Calculated properties

monoclinic ZrO2 (P21/c), vanadium (V, which isn't a vacancy) on Zr's site, net spin 2 μB at charge -1 and 3 μB at charge -2; r2SCAN (remark: the host also self-traps holes; such values missed their lab check); emission linewidth at 0 K for hole capture by the -2 charge state: 0.49 eV
CuAu-I ordered InGaAs2 (P-4m2), Pd on Ga's site, net spin 1 μB at charge 0 and 0 μB at charge -1; HSE06 (remark: such values missed their lab check); emission linewidth at 0 K for electron capture by the 0 charge state: 0.08 eV; emission linewidth at 0 K for hole capture by the -1 charge state: 0.09 eV
m-HfO2, nickel at an interstitial site (Ni_i), net spin moment: 1 μB for charge +1, 0 μB for charge 0; HSE06 (remark: a lower electronic state was found; one vibration describes it poorly; the host also self-traps holes; such values missed their lab check); emission linewidth at 0 K for hole capture by the 0 charge state: 0.38 eV
wurtzite GaN, complex formed by a magnesium-on-gallium substitution and a gallium vacancy defect (MgGa–VGa), net spin moment: 3 μB for charge -1, 2 μB for charge -2; HSE06 (remark: the spin is unsure; the pair isn't bound at some charges; such values missed their lab check); emission linewidth at 0 K for electron capture by the -1 charge state: 0.36 eV; emission linewidth at 0 K for hole capture by the -2 charge state: 0.33 eV
monoclinic InGaZnO4 (P2/m), complex formed by a nitrogen-on-oxygen substitution and hydrogen at an interstitial site (N_O–H_i), cation-ordered structure, O site coordinated by 2 Ga + 2 Zn, average distance 2.03 Å, total magnetic moment 1 μB for q = +1 and 0 μB for q = 0, metastable configuration for q = 0; HISS (remark: one charge is never the lowest (negative U); the pair isn't bound at some charges; such values missed their lab check); emission linewidth at 0 K for hole capture by the 0 charge state: 0.42 eV
hexagonal La2O3 (P-3m1), vanadium-on-lanthanum substitution, net spin moment: 1 μB for charge +3, 0 μB for charge +2; DD-r2SCAN (remark: such values missed their lab check); emission linewidth at 0 K for electron capture by the +3 charge state: 0.47 eV
tetragonal GeO2, mercury-on-germanium substitution (HgGe), net spin moment: 2 μB for charge 0, 1 μB for charge -1; HISS (remark: such values missed their lab check); emission linewidth at 0 K for electron capture by the 0 charge state: 0.64 eV; emission linewidth at 0 K for hole capture by the -1 charge state: 0.59 eV
h-BN (P6_3/mmc), boron vacancy defect (VB), overall spin moment 1 μB when the defect charge is -2, 0 μB when it is -3, metastable arrangement when it is -3; DD-r2SCAN (remark: an unsure charge correction; such values missed their lab check); emission linewidth at 0 K for electron capture by the -2 charge state: 0.43 eV; emission linewidth at 0 K for hole capture by the -3 charge state: 0.47 eV
β-Si3N4, technetium-on-silicon substitution (TcSi), net spin moment: 1 μB for charge +2, 2 μB for charge +1; DD-r2SCAN (remark: such values missed their lab check); emission linewidth at 0 K for electron capture by the +2 charge state: 0.54 eV
cubic C (Fd-3m), boron at an interstitial site (B_i), net spin moment: 1 μB for charge 0, 0 μB for charge -1; HSE06 (remark: the same atoms are lower as another defect; may be a broken-symmetry spin state; it has rearranged away from the named sites; such values missed their lab check); emission linewidth at 0 K for electron capture by the 0 charge state: 0.31 eV; emission linewidth at 0 K for hole capture by the -1 charge state: 0.29 eV
3C-SiC (F-43m), Cu on Si's site, net spin 2 μB at charge -1 and 1 μB at charge -2; r2SCAN (remark: the spin is unsure; such values missed their lab check); emission linewidth at 0 K for hole capture by the -2 charge state: 0.31 eV
zinc-blende GaP (F-43m), Nb on Ga's site, net spin 1 μB at charge +1 and 2 μB at charge 0; r2SCAN (remark: such values missed their lab check); emission linewidth at 0 K for electron capture by the +1 charge state: 0.13 eV; emission linewidth at 0 K for hole capture by the 0 charge state: 0.13 eV
alpha-quartz SiO2 (P3_221), complex formed by a germanium-on-silicon substitution and a tin-on-silicon substitution (GeSi–SnSi), net spin moment: 1 μB for charge -1, 0 μB for charge -2; HISS (remark: the same atoms are lower as another defect; such values missed their lab check); emission linewidth at 0 K for hole capture by the -2 charge state: 0.63 eV
Ge-I, complex formed by a gallium substitutional and a sulfur substitutional (GaGe–SGe), net spin moment: 0 μB for charge +1, 1 μB for charge 0; DD-r2SCAN (remark: depends on the cell's size; such values missed their lab check); emission linewidth at 0 K for electron capture by the +1 charge state: 0.04 eV; emission linewidth at 0 K for hole capture by the 0 charge state: 0.05 eV
zinc-blende InP (F-43m), Mo on In's site, net spin 2 μB at charge +1 and 1 μB at charge 0; r2SCAN (remark: such values missed their lab check); emission linewidth at 0 K for hole capture by the 0 charge state: 0.11 eV
rutile TiO2 (P42/mnm), Mo on Ti's site, net spin 1 μB at charge +1 and 2 μB at charge 0; DD-r2SCAN (remark: depends on the cell's size; the host also self-traps holes; such values missed their lab check); emission linewidth at 0 K for hole capture by the 0 charge state: 0.45 eV
Si-I, complex formed by a bismuth substitutional and a carbon substitutional (BiSi–CSi), net spin moment: 1 μB for charge 0, 0 μB for charge -1; r2SCAN (remark: such values missed their lab check); emission linewidth at 0 K for hole capture by the -1 charge state: 0.14 eV
wurtzite AlN (P6_3mc), iridium-on-aluminum substitution (IrAl), net spin moment: 0 μB for charge +2, 1 μB for charge +1; HSE06 (remark: such values missed their lab check); emission linewidth at 0 K for electron capture by the +2 charge state: 0.51 eV; emission linewidth at 0 K for hole capture by the +1 charge state: 0.51 eV
α-alumina, Bi replacing Al, net spin 0 μB at charge +2 and 1 μB at charge +1; HSE06 (remark: such values missed their lab check); emission linewidth at 0 K for electron capture by the +2 charge state: 0.71 eV; emission linewidth at 0 K for hole capture by the +1 charge state: 0.63 eV